GGA-PBE predicts that rhombohedral BaAl2HfO6 (No. 155) (remark: doubtful) has a mean distance from the Hf site to its 3 nearest neighbours of 2.068 Å. r²SCAN predicts that monoclinic HfSi3C2Ge2 (No. 6) has a mean distance from the Hf site to its 3 nearest neighbours of 2.190 Å.